Calculated properties

RbK3Na2As2 (P3m1), -3% strain along [11-20], no Poisson relaxation by N12-SX => calculated electronic band gap 0.70 eV
IBr (iodine monobromide) (Cmcm) by optB86b-vdW (remark: doubtful: it relaxed to a cell whose proportions differ from the given one's by over 8%) => calculated electronic band gap 1.22 eV
CsRbSiH6 (F-43m) by PBEsol => calculated electronic band gap 2.10 eV
CsRbLa2O4 (P-6m2), +3% biaxial strain in the (0001) plane by revM11 => calculated electronic band gap 9.51 eV
InGa2Al3Sb6 (P3m1), +1% (11-20) biaxial strain by HSE06 => calculated electronic band gap 0.64 eV
KCuO (I4/mmm) by HSEsol => calculated electronic band gap 2.84 eV
Cr4N (Cmmm), at a pressure of 5 GPa by HSE06 => calculated electronic band gap 0.00 eV
PbGeAs2 (I-42d), fixed CdGeAs2 cell by HISS => calculated electronic band gap 0.00 eV